Computed values

PBEsol+D3(BJ) run on Cd2Hg2STe3 [Pmm2], point defect Se(Te) (site 1 of 3), 1 out of 12 (remark: doubtful: it includes the strain energy of another functional's geometry) finished: substitution energy = -0.26 eV
r²SCAN run on Ag2GeHgS2Te2 [Fmm2], point defect Br(Te), 1 out of 8 (remark: doubtful: it includes the strain energy of another functional's geometry) finished: substitution energy = -0.12 eV
PET-OMat-S (machine-learned potential) run on beta-KP2SbSe6, point defect Ba(K), 1 out of 4 finished: substitution energy = -1.91 eV
vdW-DF run on cinnabar-type mercury selenide [P3221], point defect Cl(Se), 1 out of 12 (remark: doubtful: it includes the strain energy of another functional's geometry) finished: substitution energy = -0.36 eV